Simulation summary

Within BEEF-vdW on rescaled rev-vdW-DF2 geometries, the (100) face of tungsten with one rhodium atom incorporated substitutionally in its first atomic layer (remark: the same calculation in rev-vdW-DF2 missed its lab check on pure metals; a whole plane shifted sideways, so it may depend on the slab's size) is found to have a formation energy of substitutional Rh on the W site (referenced to the elemental solids) of -1.28 eV and a segregation energy relative to the equivalent site 4.6 Å below the surface (negative if this site is favored) of -2.01 eV.
Ni/Si-terminated NiSi(010) with one Ni atom 3.3 Å below the surface replaced by I (axes chosen so that b < a < c) was studied in BEEF-vdW on rescaled rev-vdW-DF2 geometries (remark: the same calculation in rev-vdW-DF2 missed its lab check on pure metals; metastable, as a structure with a displaced host atom lies over 1 eV lower), where its ΔE_sub for μ(I) = E(HI gas) − ½ E(H2 gas) and μ(Ni) = E(FM solid Ni) equals 5.95 eV.